Simulation summary

We ran r²SCAN on the (11-20) surface of Ni2CuIn2 in P3m1 (4.2 Å film) and found that its vacuum work function is 4.43 eV.
When a (11-20) slab of Al6 Ni1 in R-3 (11.0 Å thin film) is calculated with LDA (remark: doubtful: it includes the strain energy of another functional's geometry), the specific surface energy is 1.12 J m⁻².
When a neutral missing Cu atom (VCu) in Au4 Cu1 Pd3 in C2/m (32-atom cell, μi = μi(pure element)) is calculated with r2SCAN+SOC (remark: doubtful: it includes the strain energy of another functional's geometry), the formation energy E_f is 1.02 eV.
When NbNi17 in P-6m2 (far pair) is calculated with OFR2, the DOS within ~0.4 eV of EF is 1.472 states/eV per atom, the spin polarization around the Fermi energy is -52.51 %, the total spin moment ms of the cell is 14.24 μ_B and the maximum site-projected spin moment is 0.608 μ_B.
When a Li-on-Cu substitution (LiCu) (site 2 of 4) in Cu4 Pd1 in P42/m (1-in-32 replacement) is calculated with r²SCAN, the substitution energy E_sub is -0.48 eV.
We ran PBEsol on Ru1 Sn1 in Pm-3m and found that its atomic volume is 16.3 Å³ per atom.
When a (110) slab of Cu5 La4 Y1 in P4/mmm (7.5 Å thin film) is calculated with HSE06, the calculated band gap Eg is 0.00 eV.
When a (10-10) slab of Ir2 Mg6 Rh1 in P-3m1 (7.8 Å thin film) is calculated with HSE06 (remark: doubtful: it includes the strain energy of another functional's geometry), the specific surface energy is 1.62 J m⁻².
When a (11-20) slab of Ag1 Mg4 Pd1 Pt2 in R-3m (6.7 Å thin film) is calculated with HSE06 (remark: doubtful), the DOS within ~0.2 eV of EF is 0.323 states/eV per atom.
When Nb5 W3 in Cmmm is calculated with MACE-MPA-0 (machine-learned potential), the elastic Debye temperature θD is 301.9 K.
When Al1 As7 Ga6 In1 Sb1 in Cm is calculated with PET-OMAD-S (machine-learned potential), the longitudinal wave velocity of the polycrystalline aggregate is 4.466 km/s, the vt (polycrystal) is 2.520 km/s and the elastic Debye temperature θD is 289.1 K.
When a Se-on-S substitution (SeS) (site 1 of 2) in Al1 Ga1 S3 in R32 (1-in-24 replacement) is calculated with HSE06+SOC, the calculated maximum bandgap in the neighbourhood of the Fermi energy is 2.267 eV and the calculated HOMO-LUMO energy gap ΔEHL is 2.267 eV.